First-principles data

NaInGeS$_4$ (space group Cmcm) by r2SCAN+rVV10 -> minimum Ge–S interatomic distance 2.21 Å, minimum In–S interatomic distance 2.46 Å, minimum Na–S interatomic distance 2.82 Å
ScFeGeH (space group P4/nmm) by DFT (r2SCAN) -> minimum Sc–H interatomic distance 2.12 Å, minimum Fe–Ge interatomic distance 2.46 Å